Computed values

crystal & space group & functional & result \\
\hline
TlCoSbCl6 & P312 & r2SCAN+U+rVV10 & absolute value of the spin moment μS at the Co site (SOC included) 2.68 μB; net spin magnetisation including spin-orbit coupling 3.00 μB per formula unit \\
Ti2FePdBi2 & I-42d & r2SCAN meta-GGA & absolute value of the spin moment μS at the Ti site (SOC included) 0.81 μB; absolute value of the spin moment μS at the Fe site (SOC included) 1.98 μB \\
CuZnIrO4 & Imma & r2SCAN+U & absolute value of the spin moment μS at the Cu site (SOC included) 0.65 μB \\
Na2Pb3USe6 & C2/m & r2SCAN+rVV10 & absolute value of the spin moment μS at the U site (SOC included) 1.87 μB \\